Computed values

Ti [P63/mmc], free-standing 0.42 nm diameter [10-10] nanowire, 4 atoms per repeat / PBEsol on rescaled r²SCAN geometries / density of states at the Fermi level: 2.24 states/(eV atom)
tantalum arsenide [I41md], freestanding [110]-oriented nanowire, 1.62 nm in diameter,, 58-atom Ta29As29 repeat unit / PBEsol on rescaled r²SCAN geometries (remark: partly reconstructed from the ideal cut; a lower structure may have been missed) / density of states at the Fermi level: 0.432 states/(eV atom)
titanium disilicide [Fddd], random substitution of titanium by cobalt, 11.9 defects per 100 lattice sites, i.e. 36% of the Ti sublattice / LDA on PBEsol geometries / density of states at the Fermi level: 0.40 states/(eV atom)
copper [Fm-3m], freestanding 3.1 nm (111) film, slab of 15 atomic layers, ordered O adlayer (9 atoms/nm²) on the top surface / PBEsol on rescaled r²SCAN geometries (remark: functionals differ widely on its moments) / density of states at the Fermi energy per conductor atom: 0.337 states/(eV atom)
Ni2Al3 [P-3m1], O atoms dispersed at random in the lattice interstices, 6.0 per 100 lattice sites, begun near sites of Ni, with those atoms pushed between the sites instead / PBEsol (remark: not fully relaxed) / density of states at the Fermi level: 0.31 states/(eV atom)
NiAl [Pm-3m], randomly placed B atoms on Al sites, 6.1 per 100 lattice sites, or 12% of the Al sites / LDA on PBEsol geometries (remark: many defects may have changed form on relaxing) / density of states at the Fermi level: 0.37 states/(eV atom)
Ni36Al24O40 (amorphous), liquid-quenched, initial magnetic moments all aligned / r²SCAN on PBEsol geometries (remark: its elements have begun to separate, so it may depend on the cell's size; one sample has a void; this functional tends to overestimate metals' moments; a learned potential made the glass) / density of states at the Fermi level: 0.33 states/(eV atom)
Mo3Al [Pm-3n], O atoms dispersed at random in the lattice interstices, defect-to-lattice-site ratio 12.0:100 / r²SCAN on PBEsol geometries / density of states at the Fermi level: 0.49 states/(eV atom)
Ru2Al3 [I4/mmm], freestanding 0.87 nm (110) film, 4-atomic-layer-thick film / PBEsol on rescaled r²SCAN geometries / density of states at the Fermi level: 0.455 states/(eV atom)
Os2Al3 [I4/mmm], freestanding [110]-oriented nanowire, 0.99 nm in diameter,, 25-atom Al15Os10 repeat unit / PBEsol on rescaled r²SCAN geometries (remark: partly reconstructed from the ideal cut; functionals differ widely on its moments) / density of states at the Fermi level: 0.754 states/(eV atom)
platinum dialuminide [Fm-3m], freestanding [110]-oriented nanowire, 1.05 nm in diameter,, 21-atom Al14Pt7 repeat unit / r2SCAN (remark: partly reconstructed from the ideal cut) / density of states at the Fermi level: 0.404 states/(eV atom)
Al2Sc [Fd-3m], freestanding 1.69 nm (110) film, 13-layer slab, Al-terminated on both sides / r2SCAN / density of states at the Fermi level: 0.565 states/(eV atom)